DFT results

Formula & Space group & System & Method & Remark & Result \\
\hline
amorphous ZrO2 between TiN(001) electrodes with 5.2 more O per nm² & - & Zr atom (bonded to 5 O at 2.08 to 2.18 Å, 1 F at 2.24 Å and 1 N at 2.73 Å; bonded to the added F; 2.7 Å into the amorphous ZrO2 from the electrode's outer plane) at F on O's site (1.9 Å into the amorphous ZrO2 from the electrode's outer plane) in a stack & PBEsol ΔSCF on r2SCAN geometries & atoms' shifts narrowly missed their lab check; one small model of the interface; a final state screened by an electron from the metal, up to 1 eV under the poorly screened one & Zr 3d BE shift vs. the same atom without the defect 0.16 eV; Zr 3d chemical shift due to initial-state effects, relative to the same atom in the defect-free system 0.26 eV; Zr 3d chemical shift due to final-state effects, relative to the same atom in the defect-free system -0.10 eV \\
α-Al2O3 & R-3c & Ca on Al's site next to Zr on Al's site, charge 0, atom: Zr with 6 O at 2.02 to 2.08 Å, part of the defect & r2SCAN ΔSCF & such values missed their lab check, which had only other elements & Zr 3d core-level binding energy shift relative to substitutional Zr on the Al site in charge state +1 -0.68 eV; initial-state component of the Zr 3d XPS chemical shift, referenced to zirconium substituting for aluminum in the +1 charge state -0.70 eV; final-state screening term in ΔEB(Zr 3d) relative to Zr_Al(q = +1) 0.02 eV \\
all-amorphous ZrO2-on-Al2O3 stack & - & Zr atom (bonded to 5 O at 2.01 to 2.12 Å; 3.6 Å from the defect's centre; 0.8 Å into the amorphous ZrO2 from the interface) at an O vacancy (charge +2; 4.1 Å into the amorphous ZrO2 from the interface) in a stack & HSE06 ΔSCF & atoms' shifts narrowly missed their lab check; one small model of the interface; includes a wider rearrangement of the stack & Zr 3d XPS peak shift toward higher binding energy from the average position inside the amorphous ZrO2 before the defect is introduced 0.66 eV \\
orthorhombic Hf0.5Zr0.5O2(100) on amorphous SiO2 & - & Zr atom (bonded to 2 F at 2.04 to 2.15 Å and 5 O at 2.04 to 2.16 Å; bonded to the added F; 1.6 Å into the orthorhombic Hf0.5Zr0.5O2 from the interface) at an O vacancy with added 2 F (charge 0; 0.7 Å into the orthorhombic Hf0.5Zr0.5O2 from the interface) in a stack & PBEsol ΔSCF on HSE06 geometries & atoms' shifts narrowly missed their lab check; one small model of the interface; the alloy is an ordered stand-in & Zr 3d BE shift vs. the same atom without the defect 0.53 eV; Zr 3d chemical shift due to initial-state effects, relative to the same atom in the defect-free system 0.44 eV; Zr 3d chemical shift due to final-state effects, relative to the same atom in the defect-free system 0.09 eV \\